Calculated properties

## amorphous In-Ga-Zn oxide (In:Ga:Zn = 3:1:1), Zn atom (bonded to 4 O; 3.06 Å from the defect) at an O vacancy with one H 3.6 Å away (charge -1; as H on metal; the missing O was bonded to 3 In; the metals nearest to the vacant site are Ga at 1.7 Å, In at 1.7 Å, In at 2.3 Å, In at 3.1 Å and In at 3.1 Å)
r²SCAN results
remark: such values missed their lab check; a learned potential made the glass; it may ionize in a larger cell; metals trap two of the electrons, and in HSE06 such forms are almost never as stable as charge +1
⁶⁷Zn quadrupole coupling C_Q (eQV_zz/h): 17.1 MHz
asymmetry parameter of the nuclear quadrupole interaction: 0.55

## amorphous Ga-Zn oxide (Ga:Zn = 5:1), Zn atom (bonded to 4 O; 3.82 Å from the defect) at an O vacancy holding two H (charge 0; as two H on metals; the missing O was bonded to 3 Ga; nearest metals Ga at 1.9 Å, Ga at 2.1 Å, Ga at 2.6 Å, Ga at 3.0 Å and Ga at 3.4 Å)
r²SCAN results
remark: such values missed their lab check; a learned potential made the glass
⁶⁷Zn quadrupole coupling C_Q (eQV_zz/h): 38.9 MHz
asymmetry parameter of the nuclear quadrupole interaction: 0.80

## pristine monoclinic HfO<sub>2</sub>(-111), surface Hf atom (bonded to 6 O, and to O of the adsorbate; 1.1 Å below the adsorbate-free surface's top heavy atom; one of 3 alike) beside intact adsorbed W(CO)6, adsorbed at an areal density of 0.76/nm²
r2SCAN+rVV10 results
min. Hf-O bond distance: 2.05 Å
maximum bond distance r<sub>max</sub>(Hf–O): 2.23 Å
surface–adsorbate Hf–O bond length: 2.41 Å

## interstitial Ir in organosilicate glass (SiCOH), CH3/Si = 1/3, for q = 0, averaged over cells with only the lowest-energy site of each counted
PBEsol on r2SCAN geometries results
remark: not checked against measurements; the glass is a bond-switching model
solution energy with bulk iridium as the reference state: 4.26 eV
solution energy relative to a free Ir atom: -4.11 eV

## Si vacancy (V_Si) near the SiO<sub>2</sub>/4H-SiC(1-100) interface, 4H-SiC region, 3.7 Å from interface no. 1, 4 C in the site's first coordination shell
HSE06 results
remark: one site in one model; the defect moves or rebonds away from this site
total spin magnetisation in charge state +2: 0.00 Bohr magnetons
smallest C-C interatomic distance across the vacant site (charge state +2): 1.51 Å

## amorphous Al<sub>2</sub>O<sub>3</sub> bearing F, in a rearranged configuration, recoil ejection of AlF2 from the surface, outward-normal kick to the whole AlF<sub>2</sub> group incl. shared ligands, 4 Al-O and 2 F-Al bonds to the surface, Al 2.99 Å below the highest atom, 1.11 nm² cell, 0 K
r²SCAN results
remark: a learned potential made the glass
mean d_Al-O to the surface prior to the kick: 1.92 Å
mean d_F-Al to the surface prior to the kick: 1.83 Å
average length of the Al-F bonds within the group before the kick: 1.88 Å
pre-recoil total Bader charge of the fragment: 0.77 e
net Bader charge of the kicked aluminum atom prior to recoil: 2.53 e
mean partial charge from Bader analysis on the aluminum attached to it before momentum transfer: 2.50 e

## wurtzite GaN (space group P63mc), Li on Ga's site next to Sc on Ga's site, charge -1, spin 1/2, about C1 symmetry, nucleus: N with 3 Ga at 1.94 to 1.95 Å and 1 Li at 2.36 Å, with the most spin
DD-PBE0 on HSE06 geometries results
isotropic ¹⁴N hfcc: 25.9 MHz
¹⁴N dipolar HFCC A<sub>dip</sub> (A∥ = A<sub>iso</sub> + 2A_dip): 35.0 MHz
e²Qq/h (¹⁴N): 4.03 MHz
N↑ − N↓ in the atom's Voronoi cell: 0.749 electrons

## β-Si<sub>3</sub>N<sub>4</sub>(0001) termination carrying 6.0 NH<sub>2</sub> + 6.0 NH per nm², surface N atom (bonded to H and Si, and to Si of the adsorbate; donating an H bond to N; level with the adsorbate-free surface's top heavy atom) beside the adsorbed product of the step N-SiH2Cl* + N2H4 → N-SiH2(NHNH2)* + HCl (earlier: SiH2Cl2 binds at N-H and loses Cl as HCl), adsorbed at an areal density of 0.67/nm²
r2SCAN ΔSCF on r2SCAN+rVV10 geometries results
remark: its lab check passed, but had no case like this; the product may have lower forms
E<sub>B</sub>(N 1s) (adsorbate-free surface E<sub>vac</sub> = 0, calibrated to one experimental line): 401.49 eV
ΔE<sub>B</sub>(N 1s) relative to the substrate line: 1.07 eV
ΔBE_initial(N 1s) vs. substrate peak: 0.59 eV
final-state term of ΔE<sub>B</sub>(N 1s) relative to the substrate peak: 0.48 eV